Calculated properties

1. trigonal ScAl6BN8 (space group P3m1, no. 156): DD-r2SCANH theoretical VBM–CBM gap 4.78 eV
2. ZnSiSe (space group P3m1), at 1 GPa: HSE theoretical VBM–CBM gap 0.00 eV
3. Sc3IrO6 (space group R-3): evGW0@r2SCAN theoretical VBM–CBM gap 4.21 eV
4. orthorhombic IrPdSi2 (space group Pmc21, no. 26): DFT-LDA theoretical VBM–CBM gap 0.00 eV
5. trigonal Co6NiTa2V2 (space group P3m1, no. 156), biaxial ε∥ = -4.5%, (0001) plane: rMS-RPBEl theoretical VBM–CBM gap 0.00 eV
6. ZrNb3Co (space group R3m): MS-PBEl theoretical VBM–CBM gap 0.00 eV
7. rhombohedral Te2Se (space group R3m, no. 160), biaxial ε∥ = -2.4%, (0001) plane: HSE06+D3 theoretical VBM–CBM gap 0.86 eV
8. trigonal HfZr2SiC4 (space group P3m1, no. 156): MN12-SX theoretical VBM–CBM gap 1.92 eV
9. orthorhombic Ta5Pb (space group Cmmm, no. 65): HSEsol theoretical VBM–CBM gap 0.00 eV
10. orthorhombic Mg3CdF8 (space group Cmmm, no. 65), biaxial ε∥ = +3%, (100) plane: HSE06@PBE theoretical VBM–CBM gap 6.89 eV
11. orthorhombic LaTiNO2 (space group I212121, no. 24): PBE0 theoretical VBM–CBM gap 3.02 eV
12. tetragonal Pb5S2SeTe2 (space group I4mm, no. 107), biaxial ε∥ = +3%, (110) plane: r2SCANh theoretical VBM–CBM gap 1.36 eV
13. monoclinic Sb2RuTiO6 (space group C2/m, no. 12): AM05 theoretical VBM–CBM gap 0.00 eV
14. monoclinic Ti2W5 (space group C2/m, no. 12), +1.6% strain along [010], no Poisson relaxation: GGA-PBEsol theoretical VBM–CBM gap 0.00 eV
15. hexagonal V (space group P63/mmc, no. 194): r²SCAN theoretical VBM–CBM gap 0.00 eV [expt.: V (phase not stated): band gap 0 eV (metallic, no gap)]
16. rhombohedral Kr (space group R-3m, no. 166): vdW-DF3-opt1 theoretical VBM–CBM gap 7.05 eV [expt.: Kr (solid, Fm-3m): band gap 11.7 eV (20 K, optical absorption)]